First-principles data

Calculations on Ti3Mo2Zn in P4/mmm with PET-OMat-S (machine-learned potential) yield a lowest zone-center optical phonon frequency (negative if imaginary) of 42.22 cm^-1.
With DFT-r2SCAN, we obtain for a Cu_Ni center in NiGa5 in I4/mcm (1 in every 4 substituted) a substitutional energy of 1.01 eV.
Calculations on Ba8SrCa3N4Bi4 in I4/mmm with GAM yield an average volume per atom of 33.5 A^3/atom.
Calculations on Cd2Hg3S3Se2 in Imm2 with DFT-HSE06 yield a theoretical E_gap of 0.72 eV.
Calculations on an Al_Zn center in Cd2ZnS3 in P63mc (1 in every 6 substituted) with DFT-HSE06 (remark: doubtful: it includes the strain energy of another functional's geometry) yield a substitutional energy of 0.82 eV.
With HSEsol, we obtain for a neutral Zr vacancy in HfZrCu6 in Pmm2 (32-atom cell) a D(E) averaged from about 0.4 eV below to about 0.4 eV above EF of 0.391 states/eV per atom.
With AM05, we obtain for MgMoSe4 in P2/c a formation enthalpy of -0.45 eV/atom.
With DFT-HSE06, we obtain for a Se_Pb^{×} center (site 4 of 4) in Pb8S5Se3 in P-1 (32-atom simulation cell, with respect to the elemental phases) (remark: doubtful: it includes the strain energy of another functional's geometry) a formation energy E_f of 2.43 eV.
With MVS, we obtain for the (0001) face of Pd2TeSe6 in P-31m (t_film = 19.4 Å) a D(E) averaged from about 0.2 eV below to about 0.2 eV above EF of 0.410 states/eV per atom.
Calculations on the (110) face of IrAu8 in I4/mmm (t_film = 12.2 Å) with DFT-HSE06 (remark: doubtful: it includes the strain energy of another functional's geometry) yield a γ_surf of 0.98 J m⁻².
With DFT-r2SCAN, we obtain for the (110) face of YScAgCu in F-43m (t_film = 7.2 Å) a γ_surf of 1.20 J m⁻².
With DFT-PBEsol, we obtain for an In_Sn center in SnH2F2 in P21 (1 in every 6 substituted) a theoretical widest DOS gap near the Fermi level EF of 2.123 eV and a theoretical HOMO-LUMO energy gap ΔEHL of 0.496 eV.
Calculations on HfMoPt4Si6 in Pm with PBEsol+DMFT yield a highest long-lived on-site d-electron moment in the paramagnetic (PM) phase of 0.000 μ_B and a max. instantaneous d moment of 1.687 μ_B.
With PET-MAD-S 1.6 (machine-learned potential), we obtain for YLu3Si4 in Cm a formation enthalpy of -0.85 eV/atom.
With DFT-r2SCAN, we obtain for a Hf_Sc center in NiAs-type ScTe (1 in every 24 substituted) a lattice parameter a of 4.143 Å, a unit cell dimension c of 6.890 Å, a mean dopant–neighbour distance over the 6 closest atoms of 2.938 Å and a lattice volume change on a per-atom basis of -0.370 %.
Calculations on an O_i^{×} center in Hf8CN5 in Cm (28-site supercell) with DFT (LDA) yield a D(E) averaged from about 0.4 eV below to about 0.4 eV above EF of 0.417 states/eV per atom.